Relaxed structures from a DFT study of Mn on Ir's site at the 1/2⟨110⟩ 60° dislocation in Ir (Fm-3m)

They can include metastable forms and reference structures, such as a clean host or a free molecule. Learned potentials proposed many of the starting structures, and made any amorphous part.

The defect in the dipole's cell (Ir629Mn, net moment 1.5 μB), relaxed in PBEsol with the first 417 atoms held:
630
Lattice="41.2196 0 -0.6772 1.2199 26.5685 0.7014 0 0 8.1259" pbc="T T T"
Ir 34.02 0.874 -0.262
Ir 29.19 1.041 -0.292
Ir 24.336 1.26 -0.314
Ir 38.848 0.854 -0.192
Ir 35.643 3.057 -0.193
Ir 30.854 3.17 -0.224
Ir 26.027 3.374 -0.24
Ir 32.51 5.323 -0.163
Ir 27.737 5.492 -0.171
Ir 22.82 5.698 -0.175
Ir 40.429 3.069 -0.131
Ir 37.247 5.254 -0.142
Ir 24.94 7.872 -0.109
Ir 20.484 8.04 -0.073
Ir 26.536 10.019 -0.053
Ir 16.011 7.983 0.024
Ir 21.998 10.23 -0.01
Ir 23.564 12.403 0.025
Ir 17.475 10.246 0.074
Ir 19.005 12.484 0.07
Ir 15.953 14.682 0.139
Ir 20.551 14.695 0.09
Ir 22.118 16.889 0.12
Ir 12.946 10.178 0.213
Ir 14.444 12.432 0.158
Ir 11.351 14.57 0.23
Ir 23.715 19.074 0.159
Ir 25.382 21.24 0.206
Ir 11.497 7.925 0.259
Ir 9.859 12.287 0.304
Ir 27.056 23.379 0.269
Ir 28.732 25.497 0.338
Ir 23.893 25.694 0.313
Ir 8.376 9.992 0.387
Ir 5.27 12.09 0.448
Ir 6.76 14.384 0.36
Ir 2.274 7.549 0.544
Ir 6.922 7.704 0.468
Ir 3.773 9.811 0.503
Ir 2.463 0.949 0.604
Ir 3.997 3.19 0.607
Ir 0.762 5.301 0.563
Ir 5.506 5.436 0.586
Ir 7.292 1.122 0.678
Ir 8.803 3.365 0.669
Ir 10.305 5.602 0.677
Ir 12.145 1.304 0.775
Ir 17.028 1.386 0.948
Ir 13.699 3.519 0.879
Ir 21.9 1.357 1.022
Ir 18.641 3.585 1.041
Ir 36.431 0.846 1.119
Ir 31.609 0.943 1.074
Ir 26.766 1.15 1.052
Ir 33.252 3.097 1.143
Ir 28.447 3.265 1.122
Ir 23.597 3.489 1.104
Ir 15.245 5.711 1.092
Ir 38.034 3.048 1.187
Ir 34.88 5.274 1.2
Ir 39.614 5.263 1.228
Ir 30.131 5.398 1.186
Ir 25.317 5.599 1.183
Ir 20.22 5.746 1.175
Ir 27.206 7.746 1.238
Ir 18.258 8.008 1.315
Ir 22.705 7.995 1.259
Ir 24.265 10.141 1.319
Ir 2.131 25.277 1.271
Ir 19.733 10.259 1.379
Ir 21.284 12.469 1.398
Ir 22.851 14.649 1.43
Ir 5.482 23.209 1.39
Ir 6.988 25.452 1.382
Ir 13.752 7.978 1.495
Ir 15.216 10.219 1.49
Ir 16.726 12.467 1.462
Ir 13.652 14.636 1.533
Ir 18.251 14.704 1.465
Ir 24.428 16.827 1.468
Ir 15.171 16.891 1.512
Ir 19.802 16.921 1.481
Ir 12.038 19.034 1.535
Ir 16.707 19.131 1.51
Ir 21.382 19.122 1.511
Ir 8.789 21.141 1.481
Ir 13.537 21.285 1.504
Ir 18.272 21.353 1.531
Ir 10.291 23.387 1.456
Ir 15.081 23.522 1.514
Ir 11.82 25.629 1.454
Ir 12.154 12.372 1.579
Ir 9.054 14.484 1.645
Ir 10.546 16.768 1.584
Ir 7.398 18.868 1.626
Ir 23.007 21.306 1.554
Ir 24.653 23.467 1.613
Ir 19.867 23.557 1.579
Ir 16.652 25.742 1.564
Ir 21.483 25.749 1.647
Ir 9.222 7.81 1.74
Ir 10.664 10.097 1.656
Ir 7.565 12.187 1.735
Ir 5.95 16.577 1.71
Ir 26.309 25.604 1.682
Ir 6.079 9.893 1.807
Ir 0.049 0.886 1.904
Ir 1.602 3.119 1.934
Ir 3.131 5.362 1.928
Ir 4.603 7.618 1.871
Ir 4.875 1.031 1.997
Ir 6.399 3.274 1.99
Ir 7.892 5.521 1.958
Ir 9.719 1.218 2.072
Ir 11.224 3.461 2.081
Ir 14.583 1.353 2.225
Ir 19.468 1.397 2.347
Ir 16.165 3.555 2.34
Ir 12.782 5.647 2.277
Ir 34.02 0.874 2.447
Ir 29.19 1.041 2.416
Ir 24.336 1.26 2.395
Ir 21.138 3.581 2.435
Ir 38.848 0.854 2.517
Ir 35.643 3.057 2.515
Ir 30.854 3.17 2.485
Ir 26.027 3.374 2.469
Ir 32.51 5.323 2.546
Ir 27.737 5.492 2.538
Ir 17.706 5.741 2.507
Ir 22.82 5.698 2.534
Ir 40.429 3.069 2.577
Ir 37.247 5.254 2.567
Ir 24.94 7.872 2.6
Ir 20.484 8.04 2.636
Ir 16.011 7.983 2.732
Ir 26.536 10.019 2.656
Ir 21.998 10.23 2.698
Ir 23.564 12.403 2.733
Ir 4.559 25.355 2.693
Ir 17.475 10.246 2.783
Ir 19.005 12.484 2.778
Ir 15.953 14.682 2.848
Ir 20.551 14.695 2.799
Ir 17.486 16.921 2.847
Ir 22.118 16.889 2.828
Ir 6.395 21.055 2.807
Ir 11.166 21.22 2.848
Ir 7.888 23.301 2.78
Ir 12.688 23.464 2.837
Ir 9.407 25.544 2.772
Ir 12.946 10.178 2.922
Ir 14.444 12.432 2.867
Ir 11.351 14.57 2.938
Ir 12.857 16.839 2.896
Ir 9.711 18.96 2.923
Ir 14.371 19.093 2.871
Ir 19.045 19.142 2.863
Ir 23.715 19.074 2.867
Ir 25.382 21.24 2.915
Ir 15.905 21.333 2.87
Ir 20.639 21.343 2.898
Ir 17.475 23.554 2.904
Ir 14.233 25.7 2.857
Ir 11.497 7.925 2.968
Ir 9.859 12.287 3.013
Ir 8.244 16.68 2.993
Ir 27.056 23.379 2.977
Ir 22.258 23.529 2.953
Ir 28.732 25.497 3.046
Ir 23.893 25.694 3.022
Ir 19.07 25.762 2.969
Ir 8.376 9.992 3.096
Ir 6.76 14.384 3.069
Ir 6.922 7.704 3.177
Ir 3.773 9.811 3.212
Ir 5.27 12.09 3.156
Ir 2.463 0.949 3.312
Ir 3.997 3.19 3.316
Ir 0.762 5.301 3.272
Ir 5.506 5.436 3.295
Ir 2.274 7.549 3.253
Ir 7.292 1.122 3.386
Ir 8.803 3.365 3.377
Ir 10.305 5.602 3.386
Ir 12.145 1.304 3.484
Ir 13.699 3.519 3.587
Ir 17.028 1.386 3.657
Ir 21.9 1.357 3.731
Ir 18.641 3.585 3.749
Ir 36.431 0.846 3.828
Ir 31.609 0.943 3.783
Ir 26.766 1.15 3.761
Ir 28.447 3.265 3.831
Ir 23.597 3.489 3.813
Ir 15.245 5.711 3.801
Ir 38.034 3.048 3.895
Ir 33.252 3.097 3.852
Ir 34.88 5.274 3.908
Ir 39.614 5.263 3.937
Ir 30.131 5.398 3.894
Ir 25.317 5.599 3.892
Ir 20.22 5.746 3.883
Ir 27.206 7.746 3.947
Ir 18.258 8.008 4.023
Ir 22.705 7.995 3.968
Ir 24.265 10.141 4.028
Ir 2.131 25.277 3.98
Ir 19.733 10.259 4.088
Ir 21.284 12.469 4.106
Ir 22.851 14.649 4.139
Ir 5.482 23.209 4.098
Ir 6.988 25.452 4.091
Ir 13.752 7.978 4.203
Ir 15.216 10.219 4.199
Ir 16.726 12.467 4.17
Ir 13.652 14.636 4.241
Ir 18.251 14.704 4.174
Ir 24.428 16.827 4.177
Ir 15.171 16.891 4.221
Ir 19.802 16.921 4.19
Ir 12.038 19.034 4.244
Ir 16.707 19.132 4.218
Ir 21.382 19.122 4.219
Ir 8.789 21.141 4.19
Ir 13.537 21.285 4.213
Ir 18.272 21.353 4.239
Ir 10.291 23.387 4.164
Ir 15.081 23.522 4.222
Ir 11.82 25.629 4.163
Ir 12.154 12.372 4.288
Ir 10.546 16.768 4.292
Ir 7.398 18.868 4.335
Ir 23.007 21.306 4.263
Ir 24.653 23.467 4.322
Ir 19.867 23.557 4.287
Ir 16.652 25.742 4.273
Ir 9.222 7.81 4.449
Ir 10.664 10.097 4.365
Ir 7.565 12.187 4.444
Ir 9.054 14.484 4.353
Ir 5.95 16.577 4.419
Ir 26.309 25.604 4.39
Ir 21.483 25.749 4.355
Ir 6.079 9.893 4.516
Ir 0.049 0.886 4.613
Ir 1.602 3.119 4.642
Ir 3.131 5.362 4.637
Ir 4.603 7.618 4.579
Ir 4.875 1.031 4.705
Ir 6.399 3.274 4.699
Ir 7.892 5.521 4.667
Ir 9.719 1.218 4.78
Ir 11.224 3.461 4.79
Ir 14.583 1.353 4.933
Ir 16.165 3.555 5.048
Ir 12.782 5.647 4.985
Ir 29.19 1.041 5.125
Ir 24.336 1.26 5.103
Ir 19.468 1.397 5.056
Ir 21.138 3.581 5.144
Ir 34.02 0.874 5.156
Ir 38.848 0.854 5.226
Ir 35.643 3.057 5.224
Ir 30.854 3.17 5.194
Ir 26.027 3.374 5.178
Ir 27.737 5.492 5.246
Ir 17.706 5.741 5.216
Ir 22.82 5.698 5.243
Ir 40.429 3.069 5.286
Ir 32.51 5.323 5.254
Ir 37.247 5.254 5.275
Ir 24.94 7.872 5.308
Ir 20.484 8.04 5.344
Ir 16.011 7.983 5.441
Ir 26.536 10.019 5.365
Ir 21.998 10.23 5.407
Ir 23.564 12.403 5.442
Ir 4.559 25.355 5.402
Ir 17.475 10.246 5.492
Ir 19.005 12.484 5.487
Ir 20.551 14.695 5.508
Ir 22.118 16.889 5.537
Ir 6.395 21.055 5.516
Ir 7.888 23.301 5.489
Ir 12.688 23.464 5.546
Ir 9.407 25.544 5.481
Ir 12.946 10.178 5.63
Ir 14.444 12.432 5.576
Ir 11.351 14.57 5.647
Ir 15.953 14.682 5.556
Ir 12.857 16.839 5.605
Ir 17.486 16.921 5.556
Ir 9.711 18.96 5.631
Ir 14.371 19.093 5.58
Ir 19.045 19.142 5.572
Ir 23.715 19.074 5.576
Ir 11.166 21.22 5.557
Ir 25.382 21.24 5.623
Ir 15.905 21.333 5.579
Ir 20.639 21.343 5.607
Ir 17.475 23.554 5.613
Ir 14.233 25.7 5.565
Ir 11.497 7.925 5.676
Ir 9.859 12.287 5.722
Ir 8.244 16.68 5.702
Ir 27.056 23.379 5.686
Ir 22.258 23.529 5.662
Ir 23.893 25.694 5.73
Ir 19.07 25.762 5.678
Ir 8.376 9.992 5.804
Ir 6.76 14.384 5.778
Ir 28.732 25.497 5.755
Ir 6.922 7.704 5.885
Ir 3.773 9.811 5.921
Ir 5.27 12.09 5.865
Ir 2.463 0.949 6.021
Ir 3.997 3.19 6.024
Ir 0.762 5.301 5.981
Ir 5.506 5.436 6.003
Ir 2.274 7.549 5.961
Ir 7.292 1.122 6.095
Ir 8.803 3.365 6.086
Ir 10.305 5.602 6.094
Ir 12.145 1.304 6.192
Ir 13.699 3.519 6.296
Ir 17.028 1.386 6.366
Ir 21.9 1.357 6.439
Ir 36.431 0.846 6.537
Ir 31.609 0.943 6.492
Ir 26.766 1.15 6.47
Ir 28.447 3.265 6.539
Ir 23.597 3.489 6.521
Ir 18.641 3.585 6.458
Ir 15.245 5.711 6.509
Ir 38.034 3.048 6.604
Ir 33.252 3.097 6.561
Ir 34.88 5.274 6.617
Ir 39.614 5.263 6.645
Ir 30.131 5.398 6.603
Ir 25.317 5.599 6.6
Ir 20.22 5.746 6.592
Ir 27.206 7.746 6.655
Ir 18.258 8.008 6.732
Ir 22.705 7.995 6.677
Ir 24.265 10.141 6.737
Ir 2.131 25.277 6.689
Ir 19.733 10.259 6.796
Ir 21.284 12.469 6.815
Ir 22.851 14.649 6.848
Ir 5.482 23.209 6.807
Ir 6.988 25.452 6.799
Ir 13.752 7.978 6.912
Ir 15.216 10.219 6.908
Ir 16.726 12.467 6.879
Ir 18.251 14.704 6.882
Ir 24.428 16.827 6.886
Ir 15.171 16.891 6.929
Ir 19.802 16.921 6.899
Ir 16.707 19.132 6.927
Ir 21.382 19.122 6.928
Ir 8.789 21.141 6.899
Ir 13.537 21.285 6.922
Ir 18.272 21.353 6.948
Ir 10.291 23.387 6.873
Ir 15.081 23.522 6.931
Ir 11.82 25.629 6.871
Ir 12.154 12.372 6.997
Ir 13.652 14.636 6.95
Ir 10.546 16.768 7.001
Ir 7.398 18.868 7.043
Ir 12.038 19.034 6.952
Ir 23.007 21.306 6.971
Ir 24.653 23.467 7.03
Ir 19.867 23.557 6.996
Ir 16.652 25.742 6.982
Ir 10.664 10.097 7.074
Ir 9.054 14.484 7.062
Ir 5.95 16.577 7.128
Ir 26.309 25.604 7.099
Ir 21.483 25.749 7.064
Ir 9.222 7.81 7.158
Ir 6.079 9.893 7.224
Ir 7.565 12.187 7.153
Ir 0.049 0.886 7.322
Ir 3.131 5.362 7.346
Ir 4.603 7.618 7.288
Ir 4.875 1.031 7.414
Ir 1.602 3.119 7.351
Ir 6.399 3.274 7.407
Ir 7.892 5.521 7.376
Ir 9.719 1.218 7.489
Ir 11.224 3.461 7.498
Ir 14.583 1.353 7.642
Ir 12.782 5.647 7.694
Ir 19.468 1.397 7.765
Ir 16.165 3.555 7.757
Ir 21.138 3.581 7.852
Ir 17.706 5.741 7.925
Ir 4.559 25.355 8.11
Ir 6.395 21.055 8.225
Ir 7.888 23.301 8.198
Ir 9.407 25.544 8.19
Ir 12.857 16.839 8.313
Ir 17.486 16.921 8.265
Ir 9.711 18.96 8.34
Ir 14.371 19.093 8.289
Ir 19.045 19.142 8.28
Ir 11.166 21.22 8.266
Ir 15.905 21.333 8.287
Ir 20.639 21.343 8.316
Ir 12.688 23.464 8.254
Ir 17.475 23.554 8.321
Ir 14.233 25.7 8.274
Ir 8.244 16.68 8.411
Ir 22.258 23.529 8.371
Ir 19.07 25.762 8.387
Ir 34.148 7.501 -0.119
Ir 38.821 7.468 -0.116
Ir 29.503 7.642 -0.119
Ir 35.734 9.698 -0.086
Ir 40.366 9.703 -0.111
Ir 31.117 9.814 -0.073
Ir 37.29 11.907 -0.064
Ir 38.818 14.134 -0.054
Ir 40.332 16.379 -0.074
Ir 41.801 18.627 -0.057
Ir 32.694 11.986 -0.033
Ir 28.119 12.183 -0.007
Ir 34.278 14.179 0.002
Ir 29.713 14.352 0.036
Mn 35.822 16.367 0.031
Ir 25.147 14.571 0.064
Ir 31.295 16.509 0.08
Ir 26.73 16.741 0.107
Ir 37.303 18.549 0.086
Ir 32.87 18.649 0.14
Ir 28.344 18.903 0.157
Ir 35.221 20.865 0.217
Ir 30.178 21.048 0.21
Ir 40.235 20.881 0.267
Ir 36.831 23.012 0.337
Ir 31.899 23.158 0.285
Ir 3.662 16.477 0.445
Ir 38.462 25.212 0.425
Ir 33.595 25.28 0.364
Ir 2.169 14.212 0.516
Ir 41.778 23.073 0.461
Ir 0.669 11.953 0.553
Ir 36.483 7.47 1.238
Ir 41.158 7.497 1.235
Ir 31.819 7.559 1.234
Ir 33.421 9.738 1.276
Ir 38.05 9.683 1.258
Ir 28.819 9.906 1.289
Ir 34.993 11.931 1.306
Ir 39.587 11.916 1.265
Ir 30.402 12.074 1.334
Ir 36.537 14.155 1.316
Ir 41.098 14.163 1.255
Ir 38.051 16.349 1.317
Ir 3.973 20.985 1.346
Ir 25.842 12.3 1.363
Ir 31.99 14.242 1.374
Ir 27.433 14.467 1.405
Ir 33.587 16.4 1.39
Ir 39.544 18.617 1.394
Ir 29.018 16.633 1.45
Ir 35.092 18.554 1.461
Ir 30.625 18.784 1.505
Ir 26.039 19 1.513
Ir 32.641 20.936 1.565
Ir 37.769 20.852 1.581
Ir 27.77 21.151 1.564
Ir 29.472 23.273 1.63
Ir 34.343 23.048 1.657
Ir 39.314 23.038 1.736
Ir 36.027 25.217 1.743
Ir 31.16 25.386 1.703
Ir 4.464 14.287 1.794
Ir 40.907 25.24 1.843
Ir 1.461 9.748 1.895
Ir 2.971 12.012 1.86
Ir 1.381 16.411 1.886
Ir 2.837 18.654 1.85
Ir 1.476 20.936 2.418
Ir 34.148 7.5 2.59
Ir 38.821 7.47 2.594
Ir 29.502 7.641 2.589
Ir 35.733 9.695 2.622
Ir 40.366 9.703 2.597
Ir 31.114 9.811 2.636
Ir 37.291 11.905 2.642
Ir 40.332 16.378 2.632
Ir 41.802 18.628 2.65
Ir 32.695 11.987 2.675
Ir 28.119 12.183 2.702
Ir 38.816 14.136 2.656
Ir 34.269 14.163 2.709
Ir 29.712 14.351 2.744
Ir 35.824 16.351 2.713
Ir 3.045 23.114 2.666
Ir 25.147 14.571 2.773
Ir 31.294 16.51 2.787
Ir 26.731 16.741 2.817
Ir 32.868 18.648 2.849
Ir 37.304 18.575 2.795
Ir 28.344 18.903 2.866
Ir 35.223 20.872 2.928
Ir 30.178 21.048 2.918
Ir 40.236 20.88 2.977
Ir 36.833 23.016 3.046
Ir 31.899 23.157 2.993
Ir 5.105 18.754 3.079
Ir 38.462 25.213 3.133
Ir 33.596 25.279 3.073
Ir 2.169 14.211 3.225
Ir 3.66 16.477 3.155
Ir 41.777 23.073 3.17
Ir 0.669 11.953 3.261
Ir 36.483 7.47 3.946
Ir 41.159 7.497 3.943
Ir 31.819 7.558 3.943
Ir 33.421 9.739 3.984
Ir 38.048 9.69 3.967
Ir 28.819 9.906 3.998
Ir 34.994 11.929 4.016
Ir 39.59 11.916 3.973
Ir 30.402 12.075 4.043
Ir 36.544 14.129 4.044
Ir 41.099 14.16 3.963
Ir 38.075 16.353 4.048
Ir 25.842 12.301 4.071
Ir 31.99 14.243 4.084
Ir 27.434 14.467 4.114
Ir 33.562 16.406 4.119
Ir 39.544 18.614 4.103
Ir 3.972 20.984 4.055
Ir 29.025 16.632 4.159
Ir 35.088 18.567 4.181
Ir 30.625 18.787 4.215
Ir 26.038 19.001 4.222
Ir 32.638 20.937 4.274
Ir 37.766 20.854 4.291
Ir 27.771 21.152 4.273
Ir 29.471 23.274 4.339
Ir 34.347 23.046 4.366
Ir 39.313 23.039 4.445
Ir 31.16 25.386 4.411
Ir 4.464 14.287 4.503
Ir 36.027 25.217 4.452
Ir 1.461 9.748 4.604
Ir 2.971 12.011 4.568
Ir 1.374 16.412 4.595
Ir 2.836 18.653 4.558
Ir 40.906 25.24 4.552
Ir 1.476 20.937 5.126
Ir 34.148 7.5 5.299
Ir 38.821 7.471 5.301
Ir 29.502 7.641 5.298
Ir 35.734 9.694 5.332
Ir 40.366 9.704 5.306
Ir 31.115 9.811 5.344
Ir 40.334 16.379 5.344
Ir 37.292 11.902 5.352
Ir 32.695 11.987 5.386
Ir 28.119 12.183 5.41
Ir 38.818 14.137 5.364
Ir 34.269 14.163 5.422
Ir 41.802 18.63 5.361
Ir 3.046 23.114 5.375
Ir 29.712 14.351 5.454
Ir 25.147 14.571 5.481
Ir 35.82 16.354 5.468
Ir 31.295 16.51 5.5
Ir 26.732 16.74 5.523
Ir 37.303 18.577 5.51
Ir 32.873 18.646 5.556
Ir 28.344 18.903 5.574
Ir 35.214 20.865 5.638
Ir 30.179 21.048 5.627
Ir 40.234 20.882 5.684
Ir 31.9 23.157 5.702
Ir 5.104 18.754 5.787
Ir 36.83 23.013 5.755
Ir 38.46 25.212 5.842
Ir 33.595 25.279 5.781
Ir 2.168 14.211 5.933
Ir 3.66 16.477 5.861
Ir 41.777 23.073 5.879
Ir 0.669 11.953 5.97
Ir 36.483 7.47 6.656
Ir 41.158 7.497 6.651
Ir 31.819 7.558 6.651
Ir 33.421 9.738 6.692
Ir 38.05 9.683 6.677
Ir 28.819 9.906 6.706
Ir 34.994 11.93 6.727
Ir 39.588 11.916 6.682
Ir 41.099 14.162 6.672
Ir 30.401 12.074 6.751
Ir 25.842 12.3 6.78
Ir 36.54 14.142 6.761
Ir 31.99 14.242 6.794
Ir 27.433 14.467 6.822
Ir 38.051 16.355 6.779
Ir 39.544 18.619 6.813
Ir 3.972 20.985 6.763
Ir 33.587 16.4 6.852
Ir 29.018 16.633 6.869
Ir 35.097 18.537 6.913
Ir 30.625 18.784 6.922
Ir 26.038 19 6.931
Ir 32.641 20.936 6.982
Ir 37.763 20.851 7.002
Ir 27.771 21.152 6.981
Ir 29.472 23.274 7.047
Ir 34.343 23.048 7.075
Ir 31.16 25.386 7.12
Ir 4.464 14.287 7.211
Ir 39.313 23.038 7.154
Ir 36.027 25.217 7.161
Ir 1.46 9.748 7.312
Ir 2.971 12.012 7.277
Ir 1.381 16.412 7.304
Ir 2.837 18.654 7.267
Ir 40.906 25.24 7.26
Ir 1.475 20.936 7.835
Ir 3.046 23.114 8.084
Ir 5.104 18.755 8.496
